Calculated properties

According to rev-vdW-DF2, SiH2CH3 adsorbed on Si-terminated NiSi2(111) precovered with 15.6 Ni per nm² (1.15 nm² cell) has a net Bader charge on the adsorbate of 0.13 e, a work function change on adsorption of -0.45 eV and a highest harmonic wavenumber of the adsorbate of 3037 cm-1.